Simulation summary

We ran DFT-r2SCAN on an O atom (bonded to 3 In and 1 Zn; 2.67 Å from the defect) at interstitial H (charge +1; as a hydroxyl; nearest metals Ga at 2.3 Å, In at 2.6 Å, In at 2.8 Å, Ga at 3.1 Å and In at 3.2 Å) in In-Ga-Zn oxide (amorphous, 2:1:1 metal atomic ratio) (remark: such values missed their lab check; a learned potential made the glass; includes a lasting rearrangement of the glass) and found that its C_Q (e²qQ/h) of ¹⁷O is -1.93 MHz and its asymmetry ηQ of the quadrupole coupling tensor is 0.36.
We ran LAK on r2SCAN geometries on an O atom (bonded to 3 Ga at 1.82 to 2.00 Å) (the highest in coupling of 3 such) in Ga₂O₃ with an amorphous structure (non-defective cell, melt-quench realization 8) (remark: such values missed their lab check; a learned potential made the glass) and found that its C_Q (e²qQ/h) of ¹⁷O is 4.91 MHz.
When an O atom (bonded to 3 Ga; 3.67 Å from the defect) at an O vacancy (charge +2; the missing O was bonded to 3 Ga; nearest metals Ga at 1.8 Å, Ga at 2.0 Å, Ga at 2.4 Å, Ga at 3.2 Å and Ga at 3.2 Å) in a-GaZnO (Ga:Zn = 5:1) is calculated with LAK on r2SCAN geometries (remark: such values missed their lab check; a learned potential made the glass), the C_Q (e²qQ/h) of ¹⁷O is 5.00 MHz.
When an O atom (bonded to 2 In, 1 Ga and 1 Zn; 2.60 Å from the defect) at an O vacancy holding two H (charge +2; as one H on metal and a hydroxyl; the missing O was bonded to 2 Ga and 1 Zn; nearest metals Ga at 1.7 Å, Zn at 2.1 Å, Ga at 2.9 Å, Ga at 3.1 Å and Zn at 3.3 Å) in In-Ga-Zn oxide (amorphous, 1:2:1 metal atomic ratio) is calculated with DFT-r2SCAN (remark: such values missed their lab check; a learned potential made the glass; includes a lasting rearrangement of the glass), the C_Q (e²qQ/h) of ¹⁷O is 3.59 MHz and the asymmetry ηQ of the quadrupole coupling tensor is 0.13.